First-principles data

According to DFT-PBEsol, a (1 1 0) slab of Al3 Fe1 Mn2 [P4/mmm] (t_film = 6.0 Å) has an electronic DOS in a window of about ±0.2 eV centered on the Fermi energy of 0.988 states/eV per atom, a spin polarization near E_F of -43.25 % and a maximum site-projected spin moment of 2.858 μB.

At the SOGGA level, a (1 1 0) slab of Ru3 Ti5 [P4/mmm] (t_film = 4.3 Å) shows an electronic DOS in a window of about ±0.2 eV centered on the Fermi energy of 1.307 states/eV per atom.

At the DFT-PBEsol level, a (1 1 0) slab of As3 Pd2 Sr3 [Cmcm] (t_film = 8.1 Å) shows an electronic DOS in a window of about ±0.2 eV centered on the Fermi energy of 0.589 states/eV per atom.

According to DFT (LDA), Co1 Ga1 Zr2 [P21/m] has an electronic DOS in a window of about ±0.2 eV centered on the Fermi energy of 0.817 states/eV per atom.

According to vdW-DF-cx, a slab cut parallel to the (100) plane of Ga2 La2 Mg1 (thickness ≈ 8 Å, indices referred to the ordered cell, Al substituted for the outermost Ga) has an electronic DOS in a window of about ±0.2 eV centered on the Fermi energy of 1.296 states/eV per atom.

At the DFT-r2SCAN level, a (1 0 1) slab of B1 Rh3 Sn1 [P4/mbm] (t_film = 10.2 Å) shows an electronic DOS in a window of about ±0.2 eV centered on the Fermi energy of 0.464 states/eV per atom.

At the DFT-HSE06 level, the (110) surface of HfIrCoAl [F-43m] (8.7 Å film) shows an electronic DOS in a window of about ±0.2 eV centered on the Fermi energy of 0.268 states/eV per atom, a spin polarization near E_F of 50.42 % and a maximum site-projected spin moment of 1.634 μB.

At the optPBE-vdW level, Hf2Nb2Zn [I4/mmm] shows an electronic DOS in a window of about ±0.2 eV centered on the Fermi energy of 1.028 states/eV per atom.

At the DFT-r2SCAN level, the (001) surface of Sc4BBi2 [I4/mmm] (7.5 Å film) shows an electronic DOS in a window of about ±0.2 eV centered on the Fermi energy of 0.764 states/eV per atom.

At the r²SCAN+D3(BJ) level, the (100) surface of YScSi [I4/mmm] (4.2 Å film) shows an electronic DOS in a window of about ±0.2 eV centered on the Fermi energy of 1.273 states/eV per atom.

According to r²SCAN+D3(BJ)-ATM, an ultrathin sheet of Mo2 Nb1 S10 Ti2 [Cm] (1-layer) has an electronic DOS in a window of about ±0.2 eV centered on the Fermi energy of 0.490 states/eV per atom.

At the DFT-HSE06 level, the (11-20) surface of NiAuAgIn2 [P3m1] (8.8 Å film) (remark: doubtful) shows an electronic DOS in a window of about ±0.2 eV centered on the Fermi energy of 0.381 states/eV per atom.

At the HSE12s level, a (0 1 0) slab of Cr1 Hf2 N3 [Immm] (t_film = 8.9 Å) shows an electronic DOS in a window of about ±0.2 eV centered on the Fermi energy of 0.145 states/eV per atom, a spin polarization near E_F of 11.90 % and a maximum site-projected spin moment of 3.358 μB.

According to DFT-PBEsol, the (100) surface of Ti2NbZn [I4/mmm] (3.9 Å film) has an electronic DOS in a window of about ±0.2 eV centered on the Fermi energy of 1.317 states/eV per atom.

At the DFT-HSE06 level, a (1 0 0) slab of Cr4 Ru1 [I4/m] (t_film = 6.4 Å) shows an electronic DOS in a window of about ±0.2 eV centered on the Fermi energy of 0.738 states/eV per atom.

According to rev-vdW-DF2, a (1 0 0) slab of Mo2 Nb1 V6 [C2/m] (t_film = 9.1 Å) has an electronic DOS in a window of about ±0.2 eV centered on the Fermi energy of 1.188 states/eV per atom.

At the DFT-PBEsol level, a slab cut parallel to the (110) plane of Mn2 Nb1 V1 (~10 Å thick, outermost Mn replaced by Re) shows an electronic DOS in a window of about ±0.2 eV centered on the Fermi energy of 0.836 states/eV per atom.

According to DFT-PBEsol, a (1 0 1) slab of Al3 Co1 Pd2 [P4/mmm] (t_film = 11.1 Å) has an electronic DOS in a window of about ±0.2 eV centered on the Fermi energy of 0.473 states/eV per atom, a maximum site-projected spin moment of 0.055 μB and a spin polarization near E_F of 3.21 %.

According to HSE03+SOC, a (1 1 0) slab of Ag1 In1 La1 Mg1 [F-43m] (t_film = 7.7 Å) has an electronic DOS in a window of about ±0.2 eV centered on the Fermi energy of 0.434 states/eV per atom.

According to optB86b-vdW, As2 Hf1 La1 [R-3m] has an electronic DOS in a window of about ±0.2 eV centered on the Fermi energy of 0.412 states/eV per atom and a mean Fermi speed of 5.908 10⁵ m/s.

According to optB86b-vdW, a (1 1 0) slab of linzhiite (iron disilicide) (t_film = 5.7 Å) has an electronic DOS in a window of about ±0.2 eV centered on the Fermi energy of 0.828 states/eV per atom.

According to r²SCAN+D3(BJ), an ultrathin sheet of Hf3 Se1 Te7 Zr1 [Cm] (2 layers thick) has an electronic DOS in a window of about ±0.2 eV centered on the Fermi energy of 0.132 states/eV per atom.

According to DFT-PBEsol, a (11-20) slab of Ag1 Au2 In1 Sb1 [P3m1] (t_film = 8.6 Å) has an electronic DOS in a window of about ±0.2 eV centered on the Fermi energy of 0.316 states/eV per atom.

According to DFT-PBEsol, a (10-10) slab of Au1 Cu1 Pd6 Sn4 [P-3m1] (t_film = 7.8 Å) (remark: doubtful) has an electronic DOS in a window of about ±0.2 eV centered on the Fermi energy of 0.462 states/eV per atom.